First-principles data

Formula & System & Method & Remark & Core-level C 1s binding-energy shift (relative to C bonded to 2 H and 2 C in gaseous BuSH, 1.52 and 1.53 Å from its heavy neighbours, after adding the adsorbate-free surface's work function) [eV] & Final-state (screening) part of the C 1s shift (relative to C bonded to 2 H and 2 C in gaseous BuSH, 1.52 and 1.53 Å from its heavy neighbours, after adding the adsorbate-free surface's work function) [eV] \\
\hline
clean cubic TaN(100) in a distorted geometry & C atom (bonded to 2 H and 2 C; 3.0 Å above the adsorbate-free surface's top heavy atom) of intact adsorbed BuSH, coverage 0.65 per nm² & r²SCAN ΔSCF on r²SCAN+rVV10 geometries & not checked against measurements; the thin slab distorts; the surface is metastable, as it has a lower form; the slab is probably too thin, so it may be 0.4 eV off; the hole is probably overscreened in this small cell & -1.24 & -1.96 \\